Task: estimate the the study of doping limits (r²SCAN+rVV10, against HSE06's band edges) result for Be1 S4 Zn3 in I$\bar{4}$2m.
Answer: E$_{F}$ − E$_{V}$ at the p-type doping limit -0.26 eV and n-type pinning energy below the CBM 0.78 eV

Q: What does the study of doping limits (r²SCAN, against HSE06's band edges) give for Cu1 Na1 Nb2 S4 in P3m1?
A: The E$_{F}$ − E$_{V}$ at the p-type doping limit is -0.11 eV and the n-type pinning energy below the CBM is 1.36 eV.

Task: estimate the the study of doping limits (r²SCAN, against HSE06's band edges) result for Cu7 P4 Ta1 in P$\bar{4}$3m.
Answer: E$_{F}$ − E$_{V}$ at the p-type doping limit -0.46 eV and n-type pinning energy below the CBM 0.42 eV

Task: estimate the the study of doping limits (r²SCAN+rVV10, against HSE06's band edges) result for In5 K1 Se10 Tl4 in I4/mcm.
Answer: E$_{F}$ − E$_{V}$ at the p-type doping limit -0.65 eV and n-type pinning energy below the CBM -0.01 eV

Task: estimate the the study of doping limits (r²SCAN, against HSE06's band edges) result for As2 Be2 Sr1 in I4/mmm.
Answer: E$_{F}$ − E$_{V}$ at the p-type doping limit -0.50 eV and n-type pinning energy below the CBM 0.39 eV

Task: estimate the the study of doping limits (r²SCAN+rVV10, against HSE06's band edges) result for zinc-blende InAs in F-43m.
Answer: E$_{F}$ − E$_{V}$ at the p-type doping limit -0.75 eV and n-type pinning energy below the CBM -1.23 eV

Q: What does the study of doping limits (r²SCAN, against HSE06's band edges) give for La2AgSbO6 in P21/c?
A: The E$_{F}$ − E$_{V}$ at the p-type doping limit is 0.53 eV and the n-type pinning energy below the CBM is 2.12 eV.

Q: What does the study of doping limits (r²SCAN, against HSE06's band edges) give for Cu2 O3 Si1 in Pnma?
A: The E$_{F}$ − E$_{V}$ at the p-type doping limit is -0.98 eV and the n-type pinning energy below the CBM is 1.68 eV.

Q: What does the study of doping limits (r²SCAN, against HSE06's band edges) give for S4 Sn1 Zn2 in I$\bar{4}$?
A: The E$_{F}$ − E$_{V}$ at the p-type doping limit is 0.83 eV, the n-type pinning energy below the CBM is 0.10 eV and the min(n-type doping limit below CBM, p-type doping limit above VBM) is 0.10 eV.

Task: estimate the the study of doping limits (r²SCAN+rVV10, against HSE06's band edges) result for Ga2 K1 S4 Tl1 in C2/c.
Answer: E$_{F}$ − E$_{V}$ at the p-type doping limit 0.20 eV and n-type pinning energy below the CBM 0.89 eV

Q: What does the study of doping limits (r²SCAN, against HSE06's band edges) give for ScAsS in Pnma?
A: The E$_{F}$ − E$_{V}$ at the p-type doping limit is -0.52 eV and the n-type pinning energy below the CBM is -0.39 eV.

Task: estimate the the study of doping limits (r²SCAN, against HSE06's band edges) result for Ge1 La3 Na1 S3 in I4$_{1}$32.
Answer: E$_{F}$ − E$_{V}$ at the p-type doping limit 0.46 eV and n-type pinning energy below the CBM -0.83 eV

Task: estimate the the study of doping limits (r²SCAN+rVV10, against HSE06's band edges) result for MgAl2Te4 in Pc.
Answer: E$_{F}$ − E$_{V}$ at the p-type doping limit 0.66 eV, n-type pinning energy below the CBM 0.75 eV and min(n-type doping limit below CBM, p-type doping limit above VBM) 0.66 eV

Q: What does the study of doping limits (r²SCAN, against HSE06's band edges) give for In3AlO6 in R3?
A: The E$_{F}$ − E$_{V}$ at the p-type doping limit is 1.15 eV and the n-type pinning energy below the CBM is -1.10 eV.

Q: What does the study of doping limits (r²SCAN, against HSE06's band edges) give for S1 Te4 Zn5 in R3m?
A: The E$_{F}$ − E$_{V}$ at the p-type doping limit is -0.31 eV and the n-type pinning energy below the CBM is -0.22 eV.

Task: estimate the the study of doping limits (r²SCAN, against HSE06's band edges) result for Cu1 Ga1 I4 in I$\bar{4}$.
Answer: E$_{F}$ − E$_{V}$ at the p-type doping limit -0.10 eV and n-type pinning energy below the CBM 1.45 eV